Task: estimate the ωB97X-D3(BJ) result for gaseous V(CF3)Cl3⁺ (singlet, cation of: trichloro(trifluoromethyl)vanadium).
Answer: V-C internuclear distance 2.086 Å, r(V-Cl) (center to ligand) 2.042 Å, C–V–Cl angle 102 °, narrowest Cl–V–Cl angle 115 ° and largest Cl–V–Cl bond angle 116 °